Computed values

At the HSE06+D3(BJ)//r²SCAN+rVV10 level, tin cluster (n = 6) on a bare GaAs(110) substrate (before reaction with the surface) (remark: the same calculation in r2SCAN+rVV10 missed its lab check; the flat form isn't level) shows an energy of the heaped or upright form less the flat-lying form of 0.39 eV.